r²SCAN gives VCo3Pd2 in C2/m (constrained to the VCo3Ni2 lattice) (remark: doubtful) a N(E) within ~0.2 eV of EF of 0.821 states/eV per atom, an electron spin polarization in an energy window around EF of -55.63 % and a largest single-site spin moment (m_max) of 1.483 μB.

r²SCAN gives Sc3ZnC in Cmcm (constrained to the Sc3ZnO lattice) a nearest-neighbor distance averaged over all atoms of 2.362 Å and a ⟨dNN⟩ (C site, 6-fold coordination) of 2.250 Å.